DFT results

G₀W₀@r²SCAN (with r²SCAN's spin-orbit coupling added) gives SbAsSe3 in Pnma, no. 62 a theoretical least direct gap by G0W0 with spin-orbit coupling of 0.98 eV and a theoretical excess of the least direct gap over the band gap by G0W0 with spin-orbit coupling of 0.01 eV.

G₀W₀@r²SCAN gives C6O3N6 in P6_3/m, no. 176 a theoretical least direct gap by G0W0 with spin-orbit coupling of 7.08 eV and a theoretical excess of the least direct gap over the band gap by G0W0 with spin-orbit coupling of 0.03 eV.

G₀W₀@r²SCAN gives C6H4P4N2F8 in P-1 a theoretical least direct gap by G0W0 with spin-orbit coupling of 7.05 eV and a theoretical excess of the least direct gap over the band gap by G0W0 with spin-orbit coupling of 0.06 eV.

G₀W₀@r²SCAN (with r²SCAN's spin-orbit coupling added) predicts that BaCaSn in Pnma, no. 62 has a theoretical least direct gap by G0W0 with spin-orbit coupling of 0.75 eV and a theoretical excess of the least direct gap over the band gap by G0W0 with spin-orbit coupling of 0.06 eV.

G₀W₀@r²SCAN (with r²SCAN's spin-orbit coupling added) predicts that ZnInAsTe in R3m, no. 160 has a theoretical least direct gap by G0W0 with spin-orbit coupling of 0.94 eV and a theoretical excess of the least direct gap over the band gap by G0W0 with spin-orbit coupling of 0.00 eV.

G₀W₀@r²SCAN (with r²SCAN's spin-orbit coupling added) predicts that Li5InCl8 in Cmmm, no. 65 has a theoretical least direct gap by G0W0 with spin-orbit coupling of 6.99 eV and a theoretical excess of the least direct gap over the band gap by G0W0 with spin-orbit coupling of 0.11 eV.

G₀W₀@r²SCAN (with r²SCAN's spin-orbit coupling added) gives Y3In5O12 in Ia-3d a theoretical least direct gap by G0W0 with spin-orbit coupling of 3.89 eV and a theoretical excess of the least direct gap over the band gap by G0W0 with spin-orbit coupling of 0.00 eV.

G₀W₀@r²SCAN (with r²SCAN's spin-orbit coupling added) gives SrInF5 in C2/c a theoretical least direct gap by G0W0 with spin-orbit coupling of 8.68 eV and a theoretical excess of the least direct gap over the band gap by G0W0 with spin-orbit coupling of 0.00 eV.

G₀W₀@r²SCAN (with r²SCAN's spin-orbit coupling added) predicts that ordered Ge0.5Si0.5O2 in P3_121, no. 152 has a theoretical least direct gap by G0W0 with spin-orbit coupling of 8.29 eV and a theoretical excess of the least direct gap over the band gap by G0W0 with spin-orbit coupling of 0.10 eV.

G₀W₀@r²SCAN (with r²SCAN's spin-orbit coupling added) gives ordered CdSnAs0.5P1.5 in C2, no. 5 a theoretical least direct gap by G0W0 with spin-orbit coupling of 0.84 eV and a theoretical excess of the least direct gap over the band gap by G0W0 with spin-orbit coupling of 0.00 eV.

G₀W₀@r²SCAN (with r²SCAN's spin-orbit coupling added) gives Sc2TeSe2 in Immm, no. 71 a theoretical least direct gap by G0W0 with spin-orbit coupling of 2.39 eV and a theoretical excess of the least direct gap over the band gap by G0W0 with spin-orbit coupling of 0.66 eV.

G₀W₀@r²SCAN (with r²SCAN's spin-orbit coupling added) predicts that HgCd2SeS2 in Cmc21 has a theoretical least direct gap by G0W0 with spin-orbit coupling of 1.47 eV and a theoretical excess of the least direct gap over the band gap by G0W0 with spin-orbit coupling of 0.00 eV.

G₀W₀@r²SCAN (with r²SCAN's spin-orbit coupling added) predicts that Ag2HgGeSe3S in Cm, no. 8 has a theoretical least direct gap by G0W0 with spin-orbit coupling of 0.73 eV and a theoretical excess of the least direct gap over the band gap by G0W0 with spin-orbit coupling of 0.00 eV.

G₀W₀@r²SCAN (with r²SCAN's spin-orbit coupling added) predicts that Ga8O5(BO4)(BO3)3 in Cm, no. 8 has a theoretical least direct gap by G0W0 with spin-orbit coupling of 6.00 eV and a theoretical excess of the least direct gap over the band gap by G0W0 with spin-orbit coupling of 0.02 eV.

G₀W₀@r²SCAN (with r²SCAN's spin-orbit coupling added) gives LiGaO2 (lithium gallate) in Pna2_1, no. 33 a theoretical least direct gap by G0W0 with spin-orbit coupling of 6.15 eV and a theoretical excess of the least direct gap over the band gap by G0W0 with spin-orbit coupling of 0.00 eV.

G₀W₀@r²SCAN (with r²SCAN's spin-orbit coupling added) predicts that CdAs2 (cadmium diarsenide) in I4_122, no. 98 has a theoretical least direct gap by G0W0 with spin-orbit coupling of 1.54 eV and a theoretical excess of the least direct gap over the band gap by G0W0 with spin-orbit coupling of 0.60 eV.

G₀W₀@r²SCAN (with r²SCAN's spin-orbit coupling added) predicts that LiAlTe2 in I-42d has a theoretical least direct gap by G0W0 with spin-orbit coupling of 3.53 eV and a theoretical excess of the least direct gap over the band gap by G0W0 with spin-orbit coupling of 0.00 eV.

G₀W₀@r²SCAN (with r²SCAN's spin-orbit coupling added) gives CaLa2Se4 in I-42d, no. 122 a theoretical least direct gap by G0W0 with spin-orbit coupling of 3.02 eV and a theoretical excess of the least direct gap over the band gap by G0W0 with spin-orbit coupling of 0.00 eV.

G₀W₀@r²SCAN (with r²SCAN's spin-orbit coupling added) gives YAM (YAM) a theoretical least direct gap by G0W0 with spin-orbit coupling of 6.86 eV and a theoretical excess of the least direct gap over the band gap by G0W0 with spin-orbit coupling of 0.02 eV.

G₀W₀@r²SCAN (with r²SCAN's spin-orbit coupling added) predicts that xenotime yttrium phosphate in I4_1/amd, no. 141 has a theoretical least direct gap by G0W0 with spin-orbit coupling of 9.29 eV and a theoretical excess of the least direct gap over the band gap by G0W0 with spin-orbit coupling of 0.04 eV.

G₀W₀@r²SCAN (with r²SCAN's spin-orbit coupling added) gives Sb2TeSe2 in C2/m, no. 12 a theoretical least direct gap by G0W0 with spin-orbit coupling of 0.63 eV and a theoretical excess of the least direct gap over the band gap by G0W0 with spin-orbit coupling of 0.16 eV.

G₀W₀@r²SCAN (with r²SCAN's spin-orbit coupling added) predicts that Ba4Nb2O9 in P63/m has a theoretical least direct gap by G0W0 with spin-orbit coupling of 5.65 eV and a theoretical excess of the least direct gap over the band gap by G0W0 with spin-orbit coupling of 0.00 eV.

G₀W₀@r²SCAN (with r²SCAN's spin-orbit coupling added) gives As2TeS2 in C2/m a theoretical least direct gap by G0W0 with spin-orbit coupling of 1.31 eV and a theoretical excess of the least direct gap over the band gap by G0W0 with spin-orbit coupling of 0.18 eV.

G₀W₀@r²SCAN (with r²SCAN's spin-orbit coupling added) predicts that BiScO3 (bismuth scandate) in R3c, no. 161 has a theoretical least direct gap by G0W0 with spin-orbit coupling of 4.45 eV and a theoretical excess of the least direct gap over the band gap by G0W0 with spin-orbit coupling of 0.13 eV.

G₀W₀@r²SCAN (with r²SCAN's spin-orbit coupling added) gives ordered Hg0.4Cd0.4Zn0.2Te in Cm, no. 8 a theoretical least direct gap by G0W0 with spin-orbit coupling of 0.69 eV and a theoretical excess of the least direct gap over the band gap by G0W0 with spin-orbit coupling of 0.00 eV.

G₀W₀@r²SCAN (with r²SCAN's spin-orbit coupling added) predicts that Ba2GeTe2Se2 in P2_1/m, no. 11 has a theoretical least direct gap by G0W0 with spin-orbit coupling of 1.97 eV and a theoretical excess of the least direct gap over the band gap by G0W0 with spin-orbit coupling of 0.00 eV.

G₀W₀@r²SCAN (with r²SCAN's spin-orbit coupling added) gives AsSeS in C2/m, no. 12 a theoretical least direct gap by G0W0 with spin-orbit coupling of 0.99 eV and a theoretical excess of the least direct gap over the band gap by G0W0 with spin-orbit coupling of 0.30 eV.

G₀W₀@r²SCAN (with r²SCAN's spin-orbit coupling added) gives arsenopyrite-type RuSbTe a theoretical least direct gap by G0W0 with spin-orbit coupling of 1.07 eV and a theoretical excess of the least direct gap over the band gap by G0W0 with spin-orbit coupling of 0.15 eV.

G₀W₀@r²SCAN (with r²SCAN's spin-orbit coupling added) gives BaLaAgS3 in Pnma, no. 62 a theoretical least direct gap by G0W0 with spin-orbit coupling of 2.98 eV and a theoretical excess of the least direct gap over the band gap by G0W0 with spin-orbit coupling of 0.00 eV.

G₀W₀@r²SCAN (with r²SCAN's spin-orbit coupling added) predicts that Sc2Ge2O7 (scandium pyrogermanate) in Fd-3m, no. 227 has a theoretical least direct gap by G0W0 with spin-orbit coupling of 6.53 eV and a theoretical excess of the least direct gap over the band gap by G0W0 with spin-orbit coupling of 0.10 eV.

G₀W₀@r²SCAN (with r²SCAN's spin-orbit coupling added) gives MgInAlTe4 in I-4, no. 82 a theoretical least direct gap by G0W0 with spin-orbit coupling of 2.51 eV and a theoretical excess of the least direct gap over the band gap by G0W0 with spin-orbit coupling of 0.15 eV.

G₀W₀@r²SCAN (with r²SCAN's spin-orbit coupling added) gives Ba2CdAs2 in Cmc2_1, no. 36 a theoretical least direct gap by G0W0 with spin-orbit coupling of 1.13 eV and a theoretical excess of the least direct gap over the band gap by G0W0 with spin-orbit coupling of 0.00 eV.